## WO3 [Pm-3m, #221], nitrogen substituting for oxygen (N_O), N doping level: 4.17%
DFT (r2SCAN) results
unit-cell parameter a: 3.815 angstrom
average distance from the dopant site to its 2 nearest neighbors: 1.928 angstrom
per-atom volume change ΔV/V0: 0.597 %

## Sn5C4Ge [Cm], neutral Sn vacancy (site 5 of 5), 30-atom cell, from the pure elements
PET-MAD-S 1.6 (machine-learned potential) results
remark: doubtful: it includes the strain energy of another functional's geometry
E_form: 5.89 eV

## InGa2B2P5 [I-4m2, #119]
PBE+D3(BJ) results
remark: doubtful: it includes the strain energy of another functional's geometry
formation enthalpy: -0.12 eV atom⁻¹

## rock salt ScBi [Fm-3m, #225], (0 0 1) face, 11.9-Å-thick slab
BLYP results
electronic DOS in a window of about ±0.2 eV centered on the Fermi energy: 0.158 states/eV per atom

## Zn7Hg2S3Te6 [Cm, #8]
DFT (r2SCAN) results
mh* (harmonic average over directions): 0.198 m₀
mixing enthalpy with respect to P3m1 Hg3STe2 and P3m1 Zn3STe2: 7.171 meV/atom

## MoPtTe4 [P-6m2, #187], iron substituting for molybdenum (Fe_Mo), substituted fraction x = 1/4
hybrid DFT (HSE06) results
net spin magnetization integrated over the cell: 2.923 μ_B
highest spin moment of any atom: 3.414 μ_B

## SnPb2CGe2 [I-4m2], (100) surface, 4.2 Å film
rev-vdW-DF2 results
remark: doubtful: it includes the strain energy of another functional's geometry
γ_surf: 0.56 J/m^2

## Cs2S3 [Cmc21], (100) surface, 11.4 Å film
DFT-LDA results
VBM depth below vacuum: 4.30 eV

## FeCo2 [P-3m1, #164], (0001) face, 6.1-Å-thick slab
DFT (PBE) results
electronic DOS in a window of about ±0.2 eV centered on the Fermi energy: 1.159 states/eV per atom
degree of spin polarisation around EF: -49.03 %
highest spin moment of any atom: 2.380 μ_B

## GaP, (1 1 0) face, 5.8-Å-thick slab
DFT (PBE) results
E_vac − E_CBM: 4.90 eV
experiment: electron affinity = 3.45 eV (single crystal, (110) face, cleaved surface, approximate preliminary value, photoemission)

## HfZrMo2W2 [Imm2, #44]
DFT (r2SCAN) results
electronic DOS in a window of about ±0.4 eV centered on the Fermi energy: 0.484 states/eV per atom

## orthorhombic MgSiN2 [Pna21], (100) surface, 10.6 Å film
CHGNet 0.3.0+D3(BJ) (machine-learned potential) results
γ_surf: 1.97 J/m^2